DFT results

DFT-HSE06 run on Cs5Nb2S4Br9 in Immm finished: theoretical E_g^dir = 2.77 eV, theoretical band gap including spin-orbit coupling = 2.76 eV